Computed values

Mg6Ir2Rh (space group P-3m1), (10-10) surface, 7.8 Å film by PBEsol -> surface energy 1.58 J/m2
TiIn(001) (space group Pmma), 10.2 Å film by r²SCAN+SOC -> surface energy 1.20 J/m2